Computed values

Q: What does HSE06-D3(BJ)//r2SCAN+rVV10 with a ωB97M-V cluster correction give for the etch step (*O)2Si(CH3)2 + HF(g) + HF(g) → (*O)SiF(CH3)2 + *OH + HF(g) (HF breaking the Si-O back bond, with a second HF as the proton's relay) on amorphous SiO2 with 4.1 Si-CH3 per nm² (at the Si that starts bonded to O at 1.64, O at 1.65, C at 1.84 and C at 1.85 Å, whose 1.65 Å bond breaks, 1.45 nm² cell) (remark: r2SCAN+rVV10 missed its lab check on barriers; may include the release of crowding strain; one patch of a glass that a learned potential made; one site of one small amorphous model)?
A: The ΔE‡ measured from the separated reactants is 0.25 eV.

Task: estimate the ωB97X-D3(BJ) result for an intermediate of the gas-phase ligand exchange Ta(N(CH3)2)5 + SiH2Cl2 → Ta(N(CH3)2)4Cl + SiH2ClN(CH3)2 (spin singlet, original and newly formed bonds coexisting).
Answer: entropy minus the summed entropies of the isolated reactants, all at 1 bar and 298 K -223.5 J/(mol K) and sum of Hirshfeld charges on the atoms of the first reactant 0.18 e

Q: What does HISS give for Hg substituting for Ga in zinc-blende gallium monophosphide (space group F4̄3m, no. 216) (spin-polarized, total moment 1 μB at charge state 0 and 0 μB at charge state -1) (remark: such values missed their lab check)?
A: The effective vibrational quantum ħΩ at charge 0 along the generalized coordinate Q between charge states 0 and -1 is 13 meV, the Franck–Condon relaxation energy in charge state -1 after a vertical transition from charge state 0 is 0.16 eV, the Huang-Rhys parameter for charge state -1, from the relaxed geometry of charge state 0 is 8.6, the effective vibrational quantum ħΩ at charge -1 along the generalized coordinate Q between charge states 0 and -1 is 17 meV and the free-to-bound emission linewidth at 0 K (electron capture in charge state 0) is 0.15 eV.

Task: estimate the r2SCAN meta-GGA result for Pt₂Si (diplatinum silicide) (space group I4/mmm, no. 139) (remark: not checked against measurements).
Answer: bulk Sharvin conductance per unit area in the [11̄1̄] direction at 300 K 0.804 ×10¹⁵ S/m²

Task: estimate the r2SCAN+rVV10 result for a freestanding (1̄11)-oriented monoclinic HfO₂ (P21/c) thin film with a thickness of 5 cation layers (6 H₂O(ads) per side per cell, cell area 44 Å²) (remark: not checked against measurements).
Answer: ⟨q_Bader⟩ of μ_1-H₂O at the surface 0.01 e

Task: estimate the r2SCAN+rVV10 result for the reaction C3H8(g) → CH(CH3)2* + H* (dissociative adsorption; CH(CH3)2 goes to the Al atom and H to the N atom) at two bonded surface atoms (bare Al and bare N) on clean AlN(101̄0) surface (1.23 nm² surface cell).
Answer: transition-state interatomic distance of the C–Al bond made in the reaction 2.15 Å, transition-state interatomic distance of the H–N bond made in the reaction 1.42 Å, transition-state interatomic distance of the C–H bond broken in the reaction 1.41 Å and lower bound on the magnitude of the imaginary frequency at the transition state 1426 cm^-1

Task: estimate the PBEsol on HSE06 geometries result for S substituting for O neighboring S substituting for O in wurtzite zinc monoxide (space group P6₃mc, no. 186) (charge +1, spin 1/2, about Cs symmetry, nucleus: O with 4 Zn at 1.94 to 1.98 Å, 3.33 Å from the atom with the most spin, mean of 2 alike) (remark: this charge is never the stable one).
Answer: ¹⁷O Fermi contact term -0.90 MHz, anisotropic part b of the ¹⁷O hyperfine interaction (A∥ = a_iso + 2b) -1.89 MHz, ¹⁷O NQCC -0.83 MHz and local spin population from Voronoi analysis 0.011 electrons

Q: What does DFT-LDA give for a perovskite cell of 8 BaTiO₃ units with co-substitution of 6 Ba by Nd and 6 Ti by Al (one quasi-random cell, stress-free, space group Ama2, pseudocubic axes a ≤ b ≤ c, single domain at 0 K and fixed strain) (remark: not checked against measurements)?
A: The εr along a between E = −1 and +1 MV/cm is 34.0, the polarization change ΔP along a under an applied field of 1 MV/cm is 2.92 μC cm⁻² and the energy storage density at 1 MV/cm along the a axis is 1.46 J/cm³.

Task: estimate the HSE06 hybrid DFT result for Al substituting for Si neighboring a H interstitial defect in β-trisilicon tetranitride (spin-polarized, total moment 1 μB at charge state -1 and 0 μB at charge state -2) (remark: one charge is never the lowest (negative U); it has rearranged away from the named sites; the pair isn't bound at some charges).
Answer: configuration-coordinate difference ΔQ between the q = -1 and q = -2 equilibrium geometries 2.91 amu^½ Å and maximum atomic displacement between charge states -1 and -2 0.82 Å

Task: estimate the r2SCAN-D4 on a saddle from the learned potential OrbMol-v2 result for the addition CrO₂Cl₂(g) + HI(g) → CrO(OH)Cl₂I(g) (remark: not checked against measurements; DFT didn't confirm this saddle).
Answer: singlet transition-state energy without ZPE relative to the free reactants 32.3 kJ/mol

Q: What does rev-vdW-DF2 give for PH₂* on Al-terminated Ni₂Al₃(101̄1)?
A: The Bader charge on the adsorbate (net) is -0.82 e, the adsorbate-induced work function change, one adsorbate per 1.21 nm² is -0.11 eV and the ω_max of the adsorbate (harmonic) is 2314 cm^-1.

Task: estimate the rev-vdW-DF2 result for F diffusion in Ir toward the stepped (211) surface (F overlayer of areal density 9.6 nm⁻² (7 atoms per cell), most weakly held atom rising from its optimal site 2.15 to 4.3 Å beneath the surface to its optimal site no more than 2.15 Å beneath it, remainder left adsorbed) (remark: not checked against measurements; the saddle leads to a state with a displaced host atom).
Answer: overall activation energy (no ZPE) 0.11 eV, ZPE(TS) − ZPE(IS) -0.04 eV and preexponential factor A at 300 °C 9.7e+12 s⁻¹

Task: estimate the HISS result for an oxygen vacancy (V_O) in the vicinity of the β-Ga₂O₃(2̄01)/amorphous Al₂O₃ interface (layer: amorphous Al₂O₃, distance from interface 1: 3.4 Å, bonded atoms: 3 Al) (remark: one site in one model; a lower structure may be missing; the same calculation in HSE06 missed its lab check).
Answer: (+2/0) CTL referenced to the VBM of β-Ga₂O₃ 4.85 eV

Task: estimate the harmonic transition-state theory on RPBE//rev-vdW-DF2 result for MoO₂* → MoO* + O* on Mo(110) precovered with 7.1 C/nm² (surface cell area 1.12 nm²) (remark: the surface itself rearranges; the layer has a lower arrangement that the search missed; the search may have missed a lower arrangement of the layer; may include a further rebuilding of the surface).
Answer: log10 kf(200 °C) in s⁻¹ -0.2, log10 kf(300 °C) in s⁻¹ 2.1 and log10 kf(400 °C) in s⁻¹ 3.8

Task: estimate the r2SCAN+rVV10//rev-vdW-DF2 result for solid Cr(C6H5F)(CO)3 (C6H5F has SMILES Fc1ccccc1) (molecular crystal, space group P21/c, 4 formula units per primitive cell) (remark: the same calculation in rev-vdW-DF2 missed its lab check on differences between like compounds; melting and decomposition are ignored).
Answer: log10 of the vapor pressure in Pa at 25 °C -2.0, log10 of the vapor pressure in Pa at 75 °C 0.6, log10 of the vapor pressure in Pa at 125 °C 2.5 and temperature giving 1 Torr saturation vapor pressure over the solid 388 K

Task: estimate the PBEsol on HSE06 geometries result for Pt on a lattice site neighboring Sn on a lattice site in c-elemental silicon (charge +1, spin 1/2, about Cs symmetry, nucleus: Sn with 3 Si at 2.55 to 2.56 Å and 1 Pt at 2.59 Å, part of the defect, 3.92 Å from the atom with the most spin).
Answer: local spin population from Voronoi analysis 0.014 electrons